First-principles data

| formula | symmetry | case | method | remark | result |
|---|---|---|---|---|---|
| oxygen vacancy with an added hydrogen atom near the interface of amorphous Al2O3 deposited on monolayer WSe2 | - | at a depth of 1.7 Å in amorphous Al2O3 from interface 1 | HISS | one site in one model; a lower structure may be missing; not checked against measurements | ΔE_b (positive if bound) vs. a free H atom, E_F = E_v of monolayer WSe2 3.21 eV |
| HCHO* dissociating to HCO* + H* on Ir(111) at 2.5 Me-amd/nm² | - | 1.61 nm² cell, Me-amd: N,N'-dimethylacetamidinate | r2SCAN+rVV10//rev-vdW-DF2 | not checked against measurements | reaction energy relative to isolated adsorbed species, without coadsorbate interactions -0.68 eV |
| amorphous HfO2 with 6.7 OH per nm² | - | Cl atom (bonded to Si; accepting an H bond from O) of intact adsorbed SiMeCl3, coverage 0.84 per nm² | r2SCAN on r2SCAN+rVV10 geometries | one small patch, and a learned potential made the glass; at best metastable, as a reacted form is lower; a bond of the surface opens | net Bader charge of the chlorine atom in the ground state -0.75 e; Bader charge of Cl with the core hole (hole charge included) 0.00 e; adsorbate Bader electron gain in the core-hole state (overstates charge transfer) 0.15 |
| gaseous MnOF2 | - | name: difluorooxomanganese | G0W0@ωB97X-D3(BJ)//ωB97X-D3(BJ) | not checked against measurements | binding energy of occupied level 1 counted down from the HOMO, degenerate levels counted once 11.7 eV; binding energy of occupied level 2 counted down from the HOMO, degenerate levels counted once 13.2 eV; binding energy of occupied level 3 counted down from the HOMO, degenerate levels counted once 13.3 eV; binding energy of occupied level 4 counted down from the HOMO, degenerate levels counted once 13.7 eV; binding energy of occupied level 5 counted down from the HOMO, degenerate levels counted once 14.1 eV; binding energy of occupied level 6 counted down from the HOMO, degenerate levels counted once 14.9 eV |
| reaction Al(Me-amd)(CH3)2* → Al(Me-amd)(CH3)* + CH3* on Al-terminated NiAl(100) | - | Me-amd: N,N'-dimethylacetamidinate | RPBE//rev-vdW-DF2 | this method puts whole depositions too far uphill | reaction energy relative to isolated adsorbed species, without coadsorbate interactions -0.77 eV |
| 4H-SiC | - | Mg_Si–Si_C complex, 4H polytype, charge +1, spin 1/2, on the hexagonal site of Si and the quasi-cubic site of C, about Cs symmetry, nucleus: C with 4 Si at 1.88 to 1.90 Å, 3.24 Å from the atom with the most spin, mean of 2 alike | r2SCAN on HSE06 geometries | this charge is never the stable one | N↑ − N↓ in the atom's Voronoi cell 0.062 electrons |
| amorphous GaZnO_x (Ga/Zn = 5/1) | - | Ga atom (with a share of the trapped electrons; neighbours O at 1.85, 1.91 and 1.97 Å; nearest metal Zn at 2.51 Å; 4.21 Å from the defect) at interstitial H (charge -1; as a hydroxyl; nearest metals Ga at 2.4 Å, Ga at 2.6 Å, Zn at 2.6 Å, Ga at 2.7 Å and Zn at 2.9 Å) | r²SCAN | a learned potential made the glass; metals trap two of the electrons; includes a lasting rearrangement of the glass | increase in s-electron count within the atomic sphere relative to the same atom without the defect 0.11 |
| reaction SiCl4* → SiCl3* + Cl* on Ru/Si-terminated CsCl-type RuSi(110) with 3.1 PF3 per nm² preadsorbed | - | supercell area of 0.97 nm² | RPBE//rev-vdW-DF2 | DFT didn't follow the whole path; the clean surface's value is doubtful | change in apparent activation energy relative to the clean surface, both measured from the gas phase 0.87 eV |
| amorphous InZnO_x (In/Zn = 2/1) | - | O atom (neighbours Zn at 2.08 Å (which has 5 O), In at 2.15 Å (6 O), In at 2.20 Å (5 O), In at 2.40 Å (5 O), In at 2.42 Å (6 O)), no defects, quench #5, broadening = 1 eV, energy calibrated to expt. ZnO peak | r2SCAN with a full core hole | not checked against measurements; a learned potential made the glass | oxygen K-edge photoabsorption cross section at peak 1 of 3 0.86 Mb; O K-edge XAS peak cross-section (peak 2 of 3) 0.90 Mb; σ_peak (O K-edge XAS, peak 3 of 3) 0.81 Mb |
| zinc blende GaAs | - | Ga_As–Ga_As complex, charge +1, spin 1/2, about Cs symmetry, nucleus: Ga with 3 As at 2.45 to 2.54 Å and 1 Ga at 2.56 Å, 5.14 Å from the atom with the most spin | HSE | the ground state is unsure | N↑ − N↓ in the atom's Voronoi cell -0.010 electrons; site-projected net spin of s character (PAW sphere) -0.002 electrons; p-projected spin magnetization within the atom's PAW sphere -0.006 electrons |
| rhombohedral LaAlO3 | R-3c | B on O's site, in the growth that favours it most, with chemical potentials relative to the elements of -0.6 eV for B and -5.63 eV for O | r2SCAN with HSE06 band edges | not checked against measurements | formation energy at the VBM for charge state -2 13.28 eV; formation energy at the VBM for charge state -3 18.10 eV |
| β-Si3N4(0001) with 6.0 OH and 6.0 NH per nm², after Br-for-OH exchange at 4.0 per nm² | - | reaction OH(surface) + 1/2 Br2(g) → Br(surface) + 1/2 O2(g) + 1/2 H2(g), 1.50 nm² supercell | rev-vdW-DF2//r2SCAN+rVV10 | not checked against measurements; the starting surface has a lower form | mean differential reaction energy over the range from zero to this coverage 2.28 eV |